{"formula": "delta1-MoN", "case": "+0.75% [1-100]/[11-20] shear strain", "xc": "SCAN+rVV10", "density of states within about 0.2 eV of the Fermi energy [states/eV per atom]": 0.522, "average v_F [10⁵ m/s]": 6.611, "ΔE vs. the undeformed cell [meV/atom]": 0.460, "stress in shear [GPa]": 1.748}
{"formula": "ScNi5Al4", "sg": "P4/mmm", "xc": "DFT-r2SCAN", "density of states within about 0.2 eV of the Fermi energy [states/eV per atom]": 0.492}
{"formula": "ScZr4", "sg": "I4/m", "xc": "DFT-r2SCAN", "density of states within about 0.2 eV of the Fermi energy [states/eV per atom]": 1.426, "ħω_p (directional average) [eV]": 4.307, "bare in-plane plasma frequency ω_p,ab [eV]": 4.275, "intraband plasma energy for polarisation parallel to the c axis [eV]": 4.370, "ρ × λ (directional average) [10⁻¹⁶ Ω m²]": 9.355, "ab-plane ρ × λ [10⁻¹⁶ Ω m²]": 9.716}
{"formula": "Ta2CrFe", "sg": "Fm-3m", "case": "+3% biaxial strain in the (001) plane", "xc": "DFT-r2SCAN", "density of states within about 0.2 eV of the Fermi energy [states/eV per atom]": 0.292, "average v_F [10⁵ m/s]": 3.774, "ΔE vs. the undeformed cell [meV/atom]": 40.63, "average in-plane stress (σ_xx + σ_yy)/2 (tensile > 0) [GPa]": 14.38}